r2SCAN gives a neutral Cu vacancy in Zr2CuSi4 (Cmcm) (Cu-rich) a formation energy before geometry optimization of 1.59 eV and a net magnetic moment change Δμ of 0.0 Bohr magnetons.

HSE06 gives a Li(Sr) center in tetragonal strontium tungstate (P4/nbm) a (1+/1−) charge transition level above the VBM of 1.25 eV and a (1+/1−) charge transition level below the CBM of 4.09 eV.

r2SCAN gives a (001)-oriented MAB phase manganese aluminum boride surface (Cmmm) (outermost layer a half layer of Mn, subsurface AlB2) a work function of 3.64 eV.

HSE06 predicts that the (C(N) + S(N)) complex in cubic boron nitride has a (1+/0) charge transition level above the VBM of 0.57 eV and a (1+/0) charge transition level below the CBM of 5.22 eV.